Calculated properties

At the DFT-PBE level, BaPbZr$_{2}$O$_{6}$ (space group Amm2) shows an E$_{f}$ of -2.9 eV per atom. At the DFT-PBEsol level, LiFe$_{6}$Ge$_{4}$ (space group R$\bar{3}$m) (biaxial ε$_{∥}$ = -1.5%, (0001) plane) shows a lattice strain Δd/d$_{0}$ of the (0001) planes of 0.990 %. According to DFT-PBE, CuCrOS (space group Pm) (remark: doubtful) has a m$_{h}$* (harmonic average over directions) of 1.790 m_0. According to DFT-PBEsol, Sr2ScNbO6 (space group P4/mmm) (remark: doubtful) has a m$_{h}$* (harmonic average over directions) of 1.525 m_0. According to DFT-PBE, Cd$_{2}$AsCl (space group P3m1) (remark: without LO-TO splitting) has a highest Γ-point phonon frequency of 199 1/cm. According to DFT-PBE, MnSiSb2 (space group P3m1) (-1.5% biaxial strain in the (0001) plane) has a magnetization M of 0.8 μB per atom. According to DFT-PBE, W$_{6}$FeNi (space group Pm$\bar{3}$) has a density of states within about 0.2 eV of the Fermi energy of 0.914 states/eV per atom, a spin polarization ratio near the Fermi energy of 6.19 % and a largest on-site spin moment of 1.771 Bohr magnetons. According to optB86b-vdW, a 2D slab of WMo$_{2}$ReTe$_{8}$ has a magnetization M of 0.1 μB per atom.